Simulation summary

Q: What does HSE06 ΔSCF on r2SCAN+rVV10 geometries give for a C atom (in C9H17HfN2O3; bonded to 2 H, N and O) of the adsorbed product of the step O-Hf(C5H5)(NMe2)2* + O3 → O-Hf(C5H5)(NMe2)(NMeCH2-OOOH)* (earlier: HfCp(NMe2)3 binds at O-H and loses NMe2 as HNMe2) on hydroxylated m-HfO₂(-111) with terminal and bridging OH coverages of 2.3 and 2.3 nm⁻² (coverage 0.76 per nm²) (remark: its lab check passed, but had no case like this; the product may have lower forms)?
A: The core-level C 1s binding energy (from the vacuum level of the adsorbate-free surface, calibrated to one measured line) is 292.20 eV.

Task: estimate the PBEsol result for hexagonal SiC (silicon carbide) (P6₃mc) (4H polytype, in shear on (11-22) along [-1-123], other stresses relaxed).
Answer: true shear stress (at 21% shear strain) 26.7 GPa, true shear stress (at 24.5% shear strain) 28.7 GPa, true shear stress (at 28% shear strain) 29.8 GPa, true shear stress (at 29.8% shear strain) 30.0 GPa, true shear stress (at 31.5% shear strain) 29.8 GPa and true shear stress (at 32.4% shear strain) 29.8 GPa